Simulation summary

LiFe2 in Fd-3m, No. 227
functional: r2SCAN
volume: 13.8 Å³ per atom

LaPS (100) surface in Pnma, No. 62
functional: r2SCAN
surface energy: 0.68 J/m²

BaY2ZnO5 in I4/mcm
functional: DD-r2SCANH with spin-orbit coupling
excess of the least direct gap over the band gap by DD-r2SCANH: 0.04 eV

Zr4GaC2 in P6_3/mmc, No. 194, spin-orbit: if heavy
functional: phonons alone in r2SCAN, at 300 K
phonon-limited resistivity at 300 K: 41.81 μΩ cm
mean free path of electrons at 300 K: 7.2 nm

Ba2Ta2O7 in Cmcm, No. 63
functional: r2SCANh, of the electrons alone, at long wavelengths
birefringence: 0.110
refractive index: 2.033

ordered Sn0.5Ge0.25Si0.25 (116) surface in I-42d, No. 122
functional: r2SCAN
remark: may be polar
surface energy: 0.93 J/m²

Ti2ReB2 in P4/mbm, No. 127
functional: the Boltzmann equation for a metal (on r2SCAN's electron-phonon coupling, with PBEsol's spin-orbit correction)
mean free path of electrons at 300 K in r2SCAN, with any correction for spin-orbit coupling: 16.9 nm
phonon-limited resistivity at 300 K in r2SCAN, with any correction for spin-orbit coupling: 12.90 μΩ cm
resistivity at 300 K of a square wire 8 nm wide in r2SCAN, with any correction for spin-orbit coupling: 20.5 μΩ cm
Drude lifetime of the electrons at 300 K: 26.5 fs
ratio of the highest to the lowest resistivity by direction in r2SCAN, with any correction for spin-orbit coupling: 2.98
phonon-limited resistivity at 300 K along the best direction in r2SCAN, with any correction for spin-orbit coupling: 7.19 μΩ cm

CdAlSbTe in Pca21
functional: r2SCAN, harmonic
lowest optical phonon at Γ (negative if imaginary) by r2SCAN: 35 cm⁻¹
highest phonon at Γ without the LO shift by r2SCAN: 316 cm⁻¹
lowest phonon among the waves that double the cell (negative if imaginary) by r2SCAN: 31 cm⁻¹
most imaginary phonon (negative, or 0 if there is none) by r2SCAN: 0 cm⁻¹
top of the phonon spectrum by r2SCAN: 326 cm⁻¹
mean phonon frequency by r2SCAN: 148 cm⁻¹

LiMgAlH6 in P321
functional: r2SCAN+rVV10
net magnetic moment: 0.00 μB per atom

BaMn2O4 in P2_1/m, No. 11
functional: r2SCAN+U
largest atomic moment: 3.34 μB
magnetisation: 0.00 T
lead of parallel spins over the best other order: -72 meV per magnetic atom

CaTiTeO6 in P312, No. 149, temperature: 300
functional: Boltzmann equation in PET-MAD, on a structure that the potential relaxed and DFT didn't
share of the lattice thermal conductivity that is tunnelling between modes at 300 K by the Boltzmann equation in a learned potential: 2.78 %
share of the heat-carrying phonons' scattering that is by four-phonon collisions at 300 K by the Boltzmann equation in a learned potential: 4.4 %
free path beyond which half of the heat is carried at 300 K by the Boltzmann equation in a learned potential: 34.4 nm
lattice thermal conductivity along a at 300 K by the Boltzmann equation in a learned potential: 9.33 W/(m K)
lattice thermal conductivity along b at 300 K by the Boltzmann equation in a learned potential: 9.33 W/(m K)
lattice thermal conductivity along c at 300 K by the Boltzmann equation in a learned potential: 4.91 W/(m K)

CoNi7 in Fm-3m, No. 225
functional: r2SCAN
formation energy: 0.00 eV per atom

Ta4NiAl (211) surface in P4/mcc, No. 124, no spin
functional: r2SCAN
work function: 4.43 eV

Ba(BF4)2 in C2/m, No. 12
functional: r2SCAN+rVV10
net magnetic moment: 0.00 μB per atom

Bi24Sb2O41 in P222, No. 16
functional: HSE06
calculated band gap: 2.67 eV

Al17O21N3 (011) surface in P1, No. 1
functional: r2SCAN
surface energy: 1.75 J/m²

LaPdSn in Pnma, (201) surface
functional: r2SCAN
remark: perhaps lowered by a distortion
surface energy: 0.99 J/m²

CaCd(CO3)2 in R-3, No. 148
functional: HSE06
calculated band gap: 5.53 eV

In2AlP3 in Imm2
functional: HSE06
formation energy: -0.46 eV per atom

ordered Mg0.25Cd0.75Se in P-43m, No. 215
functional: Boltzmann equation in r2SCAN+rVV10
share of the lattice thermal conductivity that is tunnelling between modes at 300 K by the Boltzmann equation in r2SCAN: 3.39 %
ratio of the best direction's lattice thermal conductivity to the worst's at 300 K by the Boltzmann equation in r2SCAN: 1.00
lattice thermal conductivity in r2SCAN with dispersion forces at 300 K in the worst direction: 4.73 W/(m K)
mean width of the phonons, as a share of their frequency, at 300 K by the Boltzmann equation in r2SCAN: 1.88 %
mean lattice thermal conductivity at 300 K by the Boltzmann equation in r2SCAN: 4.73 W/(m K)

delafossite CuGaO2
functional: r2SCAN+U
shear modulus: 63 GPa
Young's modulus: 168 GPa

HgCdS2 in P3m1
functional: r2SCAN
lattice thermal conductivity along a at 300 K by the Boltzmann equation in r2SCAN: 2.03 W/(m K)
lattice thermal conductivity along b at 300 K by the Boltzmann equation in r2SCAN: 2.03 W/(m K)
lattice thermal conductivity along c at 300 K by the Boltzmann equation in r2SCAN: 1.34 W/(m K)
free path beyond which half of the heat is carried at 300 K by the Boltzmann equation in r2SCAN: 11.6 nm
mean lattice thermal conductivity with one isotope of each element at 300 K by the Boltzmann equation in r2SCAN: 1.82 W/(m K)
share of the heat-carrying phonons' scattering that is by four-phonon collisions at 300 K by the Boltzmann equation in r2SCAN: 38.0 %

YMoN2 (-221) surface in P-1, No. 2
functional: r2SCAN
work function: 2.33 eV

BaIn2As2 in P2/m, temperature: 300, bands: hse06, carriers: electrons, doping: 18
functional: perturbation theory (r2SCAN)
electronic permittivity, as AMSET was given it: 12.1

ordered In0.75Ga0.25P in P-43m, No. 215
functional: r2SCAN+rVV10
volume: 24.1 Å³ per atom

Hf5VSi4 in P4/m, No. 83
functional: r2SCAN, with independent particles
film's extinction coefficient k at 193 nm: 2.23
film's refractive index n at 193 nm: 2.08
thickness for an optical density of 3 at 193 nm: 47 nm

ZnBeO2 in Pna2_1, No. 33
functional: HSE06
calculated least direct gap: 4.77 eV

Ti2CN (110) surface in P4/mmm, No. 123
functional: r2SCAN
work function: 3.47 eV

Mn3Fe in Immm, No. 71
functional: r2SCAN+rVV10
density: 7.40 g/cm³
energy above competing phases: 37 meV/atom
cohesive energy: 3.79 eV/atom
states at Fermi level: 0.71 per eV per atom

NaBaSn2 in Amm2
functional: r2SCAN+rVV10
bulk modulus: 27 GPa

1T-PtSe2 in P-3m1, No. 164, temperature: 300, mass of: Pt, mass: 79.0
functional: Boltzmann equation in r2SCAN+rVV10, with Pt's mass set to 79
remark: without scattering by electrons
mean lattice thermal conductivity at 300 K by the Boltzmann equation in r2SCAN, with one element's mass changed: 35.23 W/(m K)
lattice thermal conductivity in its best direction at 300 K by the Boltzmann equation in r2SCAN, with one element's mass changed: 50.93 W/(m K)
lattice thermal conductivity in its worst direction at 300 K by the Boltzmann equation in r2SCAN, with one element's mass changed: 3.82 W/(m K)
ratio of the best direction's lattice thermal conductivity to the worst's at 300 K by the Boltzmann equation in r2SCAN, with one element's mass changed: 13.32
mean lattice thermal conductivity with one isotope of each element at 300 K by the Boltzmann equation in r2SCAN, with one element's mass changed: 38.06 W/(m K)
lattice thermal conductivity along a at 300 K by the Boltzmann equation in r2SCAN, with one element's mass changed: 50.93 W/(m K)

B2 ScAl in Pm-3m, No. 221
functional: r2SCAN
volume: 19.1 Å³ per atom